Formula & Symmetry & System & Theory & Remark & Result \\
\hline
Si(100)-(2×1), with one H on each dimer atom & - & reaction Si-H* + AlEt3 → Si-Et* + AlHEt2 (ligand's swap with surface hydrogen), 1.18 nm² cell & HSE06-D3(BJ)//r²SCAN+rVV10 & not checked against measurements & pre-reaction adsorption energy (negative = energetically favorable) -0.82 eV; E$_{rxn}$ (non-interacting reactants to non-interacting products) -0.17 eV; net energy change from isolated reactants to isolated products at the most favorable site examined -0.21 eV; reaction energy from isolated reactants to adsorbed products (before desorption) -0.86 eV; desorption energy of the gas-phase product 0.69 eV \\
aqueous conversion of [Sn(NH2OH)2(H2O)2]²⁺ (distorted seesaw, singlet, ligand bound by 2 O on N, protonated at amine N ×2) to [Sn(NH2OH)2(H2O)3]²⁺ (square pyramidal, singlet, ligand bound by 2 O on N, protonated at amine N ×2) & - & balanced by liquid water; ligand, in any protonation state: hydroxylamine & LC-ωPBE-D3(BJ)/SMD//B3LYP-D4 with no outer waters & not checked against measurements & standard Gibbs energy change at 25 °C 7.3 kJ/mol \\
α-quartz SiO2 & P3221 & N on O's site next to interstitial F, net spin 0 μB at charge 0 and 1 μB at charge -1 & DD-r²SCAN & a lower electronic state was found; such values missed their lab check & vertical photoionisation energy for electron release from charge state -1 8.64 eV; vertical emission energy for radiative hole capture at charge state -1 1.94 eV \\
a-HfO$_2$ with OH coverage of 6.7 nm⁻² & - & surface Hf atom (bonded to 6 O, and to O of the adsorbate; 3.3 Å below the adsorbate-free surface's top heavy atom) beside intact adsorbed Co(CO)3(NO), at a coverage of 0.84/nm² & r²SCAN ΔSCF on r²SCAN+rVV10 geometries & its lab check passed, but had no case like this; one small patch, and a learned potential made the glass; less sure for a transition metal in a compound & initial-state contribution to the substrate-referenced hafnium 4f7/2 binding-energy shift 0.21 eV \\
bare InN(000$\bar{1}$)-2×2 surface with In adatoms & - & reaction Ga(C2H5)3(g) → Ga(C2H5)2* + C2H5* (dissociative adsorption; Ga(C2H5)2 goes to the N rest atom and C2H5 to the In adatom) at an adatom and the nearest rest atom (bare In and bare N), 1.30 nm² supercell & r²SCAN+rVV10 & - & Ga-N bond length of the newly formed bond in the product 1.87 angstrom; C-In bond length of the newly formed bond in the product 2.17 angstrom \\
TiN(001)–amorphous SiO$_2$–TiN(001) junction with O added at an areal density of 1.7 nm⁻² & - & added Al atom (bonded to 2 O at 1.79 to 1.82 Å and 1 Ti at 2.99 Å; 2.0 Å into the amorphous SiO2 from the electrode's outer plane) at Al on N's site (2.0 Å into the amorphous SiO2 from the electrode's outer plane) in a stack & PBEsol ΔSCF on r²SCAN geometries & atoms' shifts narrowly missed their lab check; one small model of the interface; atoms move off their sites; the oxide's binding energies are probably too high & Al 2p BE (vs. E$_F$, calibrated to one measured line) 73.66 eV \\
Rh1 Si1 & Pnma & P on Si's site near Si on Rh's site & r2SCAN & - & off-site displacement of P relative to the nearest Si site of the defect-free lattice 0.05 angstrom \\
HfZrO4 & Pc & C on O's site next to Si on Hf's site, polar orthorhombic phase, Hf and Zr in alternate (001) planes, charge +2, at a 4-fold site of O, C1 symmetry & PBEsol at r²SCAN's lattice & - & average C–O bond length over 2 bonds to the defect C 1.458 angstrom; average Si–O bond length over 2 bonds to the defect Si 1.735 angstrom \\
monoclinic ZrO$_2$ & - & $\mathrm{Ta_{Zr}}$-$\mathrm{Mg_{Zr}}$, charge -2, spin 1/2, about C1 symmetry, nucleus: O with 1 Zr at 1.98 Å, 1 Ta at 2.00 Å and 1 Mg at 2.16 Å, 2.0 Å from the atom with the most spin & r²SCAN on HSE06 geometries & - & quadrupolar coupling constant χ of oxygen-17 -1.48 MHz; Voronoi atomic spin population ρ 0.030 electrons \\
slab of Ge(111) whose top-layer atoms are each capped with one Br & - & etch step (*Ge)2GeBr2 → the surface without it + GeBr2(g) (GeBr2 leaving; once the site has reacted with 1 HBr), cell area 1.25 nm² & r²SCAN+rVV10 & includes the strain of a crowded layer; its k-points omit Γ, so the gap may be too wide & vacuum-referenced highest occupied eigenvalue of the slab prior to the step -5.82 eV; lowest unoccupied level of the slab relative to the vacuum level before reaction -4.51 eV \\
wet-etch step in which H$_3$PO$_4$ in water breaks the Si-C bond of the SiC or SiCO model cluster SiF$_3$-CH$_2$SiH$_3$ & - & 3 additional explicit waters, etchant concentration 1 mol/L, associative mechanism, alternative to the lowest-energy path located & PBE0-D3(BJ)/SMD//B3LYP-D4 & this method missed its lab check & activation free energy at 25 °C (largest rise from the reactants or any earlier minimum) 147.9 kJ/mol \\
amorphous In-Zn oxide (In:Zn = 1:2) & - & O atom (bonded to 2 In and 2 Zn; 2.85 Å from the defect) at an O vacancy holding one H (charge +1; as H on metal; the missing O was bonded to 5 Zn; nearest metals Zn at 1.9 Å, Zn at 2.0 Å, Zn at 2.1 Å, Zn at 2.4 Å and Zn at 2.5 Å) & r2SCAN & not checked against measurements; a learned potential made the glass; without the cell's charged background, about 0.2 eV higher per unit of positive charge; with the core hole its sign may differ & ΔE$_B$(O 1s, initial state) with respect to the pristine-film O average 0.24 eV; initial-state ΔBE(O 1s) vs. the same atom without the defect 0.16 eV \\